First-principles data

Bi1 Cr1 Ga1 O6 in P42nm, at 600 K by r2SCAN => ω at 50% κ_ph accumulation (100 nm grains) 85 cm^-1, ω at 90% κ_ph accumulation (100 nm grains) 226 cm^-1
Ag2 Ge1 S3 in Cc by r2SCAN (remark: signs depend on the cell's orientation) => piezoelectric stress constant (e11) -0.33 C m⁻², piezoelectric stress constant (e12) 0.22 C m⁻², piezoelectric stress constant (e13) 0.12 C m⁻², piezoelectric stress constant (e15) -0.13 C m⁻², piezoelectric stress constant (e24) -0.24 C m⁻², piezoelectric stress constant (e26) 0.33 C m⁻²
γ′-divanadium pentoxide, at 300 K by r2SCAN => ω at 50% κ_ph accumulation (100 nm grains) 68 cm^-1, ω at 90% κ_ph accumulation (100 nm grains) 341 cm^-1
Au1 Ca1 Sb1 Sr1 in F-43m by r2SCAN+rVV10 and r2SCAN => elastic stiffness C11 98.2 GPa, elastic stiffness C12 21.1 GPa, elastic stiffness C44 18.1 GPa
Sr8Cu3In4N5 in Immm, holes by r2SCAN+SOC (remark: The undoped crystal's own electrons and holes change the coefficient by 10 μV/K or more up to 10²⁰ per cm³ at 300 K, up to 10²⁰ at 600 K and up to 10²¹ at 900 K, and the second set's often at heavier doping and lower temperature too. Those values, of which some even have their sign reversed, hang on the overlap, and on giving electrons and holes the same relaxation time. r2SCAN can close a real gap) => thermopower at 300 K for a doping level of 1e+18 cm⁻³ -8 μV/K, thermopower at 300 K for a doping level of 1e+19 cm⁻³ -8 μV/K, thermopower at 300 K for a doping level of 1e+20 cm⁻³ -5 μV/K, thermopower at 300 K for a doping level of 1e+21 cm⁻³ 25 μV/K
Mn3Ga2O8 in C2/m by r2SCAN+U (remark: without LO-TO splitting) => highest-frequency Γ mode without LO–TO splitting 766 cm^-1
Ag1 Ga4 In1 Te8 in C2, holes by HSE06+SOC => thermopower at 900 K for a doping level of 1e+18 cm⁻³ 341 μV/K, thermopower at 900 K for a doping level of 1e+19 cm⁻³ 429 μV/K, thermopower at 900 K for a doping level of 1e+20 cm⁻³ 247 μV/K, thermopower at 900 K for a doping level of 1e+21 cm⁻³ 82 μV/K
Na2 O6 Sn1 Te1 in P21/c, holes by HSE06+SOC => thermopower at 300 K for a doping level of 1e+18 cm⁻³ 762 μV/K, thermopower at 300 K for a doping level of 1e+19 cm⁻³ 564 μV/K, thermopower at 300 K for a doping level of 1e+20 cm⁻³ 368 μV/K, thermopower at 300 K for a doping level of 1e+21 cm⁻³ 184 μV/K